Simulation summary

Compound & Space group & System & Functional & Remark & Result & observed \\
\hline
As1 Ga2 Sb1 & P3m1, No. 156 & - & HISS & - & calculated min. direct gap 0.555 eV & GaAs0.5Sb0.5 (alloy, F-43m): band gap = 0.81 eV \\
Al1 Sc2 Zn1 & P4/mmm, No. 123 & biaxial ε_∥ = +1%, (110) plane & SG4 & - & mean atomic volume 19 Å³ per atom & - \\
Au2 Rh1 Sc1 & P4/mmm, No. 123 & - & r2SCAN meta-GGA & - & lowest ω_opt(Γ) (< 0 if imaginary) 93.83 cm-1 & - \\
Ag1 Cl6 Cs2 Rh1 & Fm3̄m, No. 225 & - & DFT (PBEsol) & - & mean atomic volume 25 Å³ per atom & - \\
Nb1 Pt1 Si2 & P4/nmm, No. 129 & cell parameters taken from NbNiSi₂ & HSE12s & - & DOS within ~0.2 eV of E_F 0.375 states/eV per atom & - \\
Ag2 F6 Rb1 Rh1 & R3̄, No. 148 & biaxial ε_∥ = -0.8%, (112̄0) plane & r2SCAN meta-GGA & - & c-axis length 14.40 angstrom; ρ 5.252 g/cm³; nearest-neighbor distance averaged over all atoms 2.128 angstrom; shortest bond length from Ag to its first coordination sphere 2.329 angstrom; maximum distance from Ag to its first-shell neighbors 2.341 angstrom; (112̄0) out-of-plane strain 0.863 % & - \\
davemaoite (monocalcium silicate) & Pm3̄m, No. 221 & ε_[001] = +1%, uniaxial & AK13 & - & calculated bandgap energy 4.9 eV & - \\
Br2 Ca1 Sr1 & R3̄m, No. 166 & - & DFT-LDA & - & mean atomic volume 35 Å³ per atom & - \\
Cu2NiSiO4 & P2/m & -1.6% uniaxial strain along [001] & HSE06 hybrid DFT & - & cell length a 5.111 angstrom; unit-cell edge length b 2.821 angstrom; c-axis length 5.813 angstrom; ρ 5.756 g/cm³; nearest-neighbor distance averaged over all atoms 1.827 angstrom; shortest bond length from Cu to its first coordination sphere 1.841 angstrom & - \\
Ga1 La2 Si3 & C2, No. 5 & - & vdW-DF2 & - & mean atomic volume 24 Å³ per atom & - \\
Hf1 Nb3 Ru2 & P4/mmm, No. 123 & - & r2SCAN meta-GGA & - & DOS within ~0.4 eV of E_F 0.923 states/eV per atom; highest phonon frequency at q = 0 for the cell used in the calculation 225.1 cm-1; mixing energy relative to Hf₂Ru and Nb₂Ru in the P4/mmm structure 109.4 meV per atom & - \\
Br6 Ge1 Rb1 Sc1 & P312, No. 149 & - & MS0 & doubtful & hole conductivity effective mass (directional harmonic mean) 6.630 m_e & - \\